Simulation summary

DFT-HSE06 gives ZrO$_{2}$ (polar orthorhombic Pca2₁) doped with Dy on 12.5% of the cation sublattice and charge-balanced by vacancies on 3.12% of O sites (0 GPa, Zr$_{28}$Dy$_{4}$O$_{62}$ quasirandom supercell, single configuration) (remark: not checked against measurements; a more distorted form of the stress-free polar phase is lower; 4f levels left out) a calculated band gap (counting any defect levels) of 5.1 eV.
r²SCAN+rVV10 gives the BF$_{3}$ adsorption complex on OH-covered amorphous HfO$_{2}$, with 6.7 OH groups/nm² (not dissociated, surface concentration 0.84E14 cm-2) (remark: one small patch, and a learned potential made the glass; a bond of the surface opens) a net Bader charge on the adsorbate of -0.06 e and a vacuum level shift on adsorption of 0.45 eV.
HSE06 ΔSCF on r²SCAN+rVV10 geometries predicts that an N atom (in C6H18N3Si; bonded to 2 C and Si; one of 2 alike) of reacted SiH(NMe2)3 (split into C6H18N3Si (on O and Zn) and H (on Ga)) on bare, unpassivated amorphous InGaZnO$_{4}$ (areal coverage of 0.86 per square nanometer) (remark: its lab check passed, but had no case like this; one small patch, and a learned potential made the glass; other products may be lower) has a core-level N 1s binding energy (from the vacuum level of the adsorbate-free surface, calibrated to one measured line) of 404.42 eV.
DFT-PBEsol predicts that Ni$_{2}$ScAl (space group Fm$\bar{3}$m) has a lattice constant a of 5.982 Å. As measured, it has a = 5.99 Å (MnCu2Al type).
scalar-relativistic Hartree-Fock gives an isolated neutral Os–Au atom pair (lowest-energy state found, with respect to the isolated atoms) (remark: not checked against measurements) an interaction energy (0.45 Å apart) of 7878.3 eV, an interaction energy (0.5 Å apart) of 5487.8 eV, an interaction energy (0.6 Å apart) of 2811.6 eV, an interaction energy (0.7 Å apart) of 1557.2 eV, an interaction energy (0.8 Å apart) of 899.7 eV and an interaction energy (0.9 Å apart) of 535.3 eV.
PBE0-D3(BJ) predicts that the gas-phase reaction Zr(NMe2)3(NEtMe) → ZrH(NMe2)3 + MeN=CHMe (remark: not checked against measurements; the saddle lies below the separated products) has an activation enthalpy at 298 K (one step) of 163.5 kJ/mol and an activation entropy at 298 K and 1 bar (one step) of -14 J/(mol K).
optB88-vdW//rev-vdW-DF2 predicts that AlH$_{2}$Br on the Al/Sc-terminated (111) surface of Al$_{3}$Sc (remark: the same calculation in rev-vdW-DF2 missed its lab check on binding energies; some starts fell apart, so it may be short-lived) has a harmonic free energy of adsorption at 10 Pa (200 °C) of -0.48 eV, a harmonic free energy of adsorption at 10 Pa (300 °C) of -0.23 eV and a harmonic free energy of adsorption at 10 Pa (400 °C) of 0.02 eV.
DD-RSH-CAM predicts that hafnium substituting for titanium in cubic strontium titanium trioxide (remark: this charge state isn't settled) has a distance from the Hf atom to its nearest neighbour, O (charge +2) of 1.94 Å, a displacement of the Hf atom from the lattice site (charge +2) of 0.21 Å, a distance from the Hf atom to its nearest neighbour, O (charge +1) of 2.04 Å, a displacement of the Hf atom from the lattice site (charge +1) of 0.03 Å, a distance from the Hf atom to its nearest neighbour, O (charge 0) of 2.04 Å and a displacement of the Hf atom from the lattice site (charge 0) of 0.00 Å.